compound, space group, functional, result
BiCs5H2, Cmcm, r2SCAN+rVV10, dNN(Cs–H) 3.00 angstrom; dNN(Cs–Bi) 3.84 angstrom
MnS2O6F2, P-3, r2SCAN+U+rVV10, dNN(S–O) 1.45 angstrom; dNN(S–F) 1.56 angstrom; dNN(Mn–O) 2.16 angstrom
Y3PdZn3Si2, P-62m, r2SCAN, dNN(Zn–Si) 2.66 angstrom; dNN(Pd–Zn) 2.68 angstrom; dNN(Y–Pd) 2.85 angstrom
EuCeLiSe3, Cmcm, r2SCAN+rVV10, dNN(Li–Se) 2.50 angstrom; dNN(Ce–Se) 2.96 angstrom; dNN(Eu–Se) 3.07 angstrom
In2Mg7, P-31m, r2SCAN, dNN(Mg–In) 3.13 angstrom; shortest Mg–Mg bond length 3.13 angstrom
ordered Hf0.75Ti0.25Fe2, R3m, r2SCAN, shortest Fe–Fe bond length 2.46 angstrom; dNN(Hf–Fe) 2.85 angstrom; dNN(Ti–Fe) 2.87 angstrom
Nb3Al3N, Fd-3m, r2SCAN, dNN(Nb–N) 2.22 angstrom; shortest Al–Al bond length 2.56 angstrom
GaHf3CN, P-3m1, r2SCAN, dNN(Hf–C) 2.22 angstrom; dNN(Hf–N) 2.27 angstrom; dNN(Hf–Ga) 2.87 angstrom
KLiI2Br6, P1, r2SCAN+rVV10, dNN(Li–Br) 2.58 angstrom; dNN(I–Br) 2.68 angstrom; dNN(K–Br) 3.23 angstrom
C20H18N4O12S2, P-1, r2SCAN+rVV10, dNN(O–S) 1.45 angstrom
Ti5NbIr2, P-4m2, r2SCAN, dNN(Ti–Nb) 2.48 angstrom; shortest Ti–Ti bond length 2.53 angstrom; dNN(Ti–Ir) 2.78 angstrom
Na2Ca3HfO6, C2/m, r2SCAN, dNN(Hf–O) 2.12 angstrom; dNN(Ca–O) 2.29 angstrom; dNN(Na–O) 2.40 angstrom
PtCo3Te8, C2/m, r2SCAN+rVV10, dNN(Co–Te) 2.54 angstrom; dNN(Pt–Te) 2.66 angstrom
UNd2Cs2S6, C2/m, r2SCAN+rVV10, dNN(U–S) 2.72 angstrom; dNN(Nd–S) 2.84 angstrom; dNN(Cs–S) 3.51 angstrom
Ca3Sn2N2, P21/m, r2SCAN, dNN(Sn–N) 2.11 angstrom; dNN(Ca–N) 2.33 angstrom; shortest Sn–Sn bond length 2.75 angstrom
Pd5Hf3, P4/mmm, r2SCAN, dNN(Hf–Pd) 2.73 angstrom; shortest Pd–Pd bond length 2.82 angstrom
YZr3, Cmcm, r2SCAN, shortest Zr–Zr bond length 3.22 angstrom; dNN(Y–Zr) 3.26 angstrom
Pt6PdB3, P1, r2SCAN, dNN(Pt–B) 2.08 angstrom; dNN(Pd–B) 2.12 angstrom
Pd5Al6, Immm, r2SCAN, dNN(Pd–Al) 2.57 angstrom
GaAuCu2S4, I-42m, r2SCAN, dNN(Cu–S) 2.27 angstrom; dNN(Ga–S) 2.29 angstrom; dNN(Au–S) 2.44 angstrom
ZrLi2As2, P-3m1, r2SCAN, dNN(Li–As) 2.51 angstrom; dNN(Zr–As) 2.77 angstrom
Mn3O4F2, C2/m, r2SCAN+U, dNN(Mn–O) 1.88 angstrom; dNN(Mn–F) 1.94 angstrom
C5H15NO6P2, P-1, r2SCAN+rVV10, dNN(H–O) 1.01 angstrom; dNN(H–N) 1.05 angstrom; dNN(C–H) 1.09 angstrom; dNN(P–O) 1.49 angstrom
Fe2NiSe4, Cm, r2SCAN, dNN(Fe–Se) 2.46 angstrom; dNN(Ni–Se) 2.48 angstrom
cubic perovskite VCsF3, -, r2SCAN+U, dNN(V–F) 2.14 angstrom; dNN(Cs–F) 3.03 angstrom
AuCu2Sr2, C2/m, r2SCAN, shortest Cu–Cu bond length 2.40 angstrom; dNN(Cu–Au) 2.61 angstrom; dNN(Sr–Cu) 3.14 angstrom
GaAsO3, R3m, r2SCAN, dNN(As–O) 1.81 angstrom; dNN(Ga–O) 1.89 angstrom
CoInTiSe3, P21/m, r2SCAN, dNN(Co–Se) 2.36 angstrom; dNN(Ti–Se) 2.51 angstrom; dNN(In–Se) 2.99 angstrom
MnPbRb2I6, R-3, r2SCAN+U+rVV10, dNN(Mn–I) 2.91 angstrom; dNN(Pb–I) 3.19 angstrom; dNN(Rb–I) 3.62 angstrom
Ga2Pd2ScCa, P-3m1, r2SCAN, dNN(Pd–Ga) 2.54 angstrom; dNN(Sc–Pd) 2.89 angstrom; dNN(Ca–Ga) 3.26 angstrom
Pd2Br5Cl, Amm2, r2SCAN+rVV10, dNN(Pd–Cl) 2.43 angstrom; dNN(Pd–Br) 2.53 angstrom
Ga3Ho5, P63/mcm, r2SCAN, dNN(Ho–Ga) 2.95 angstrom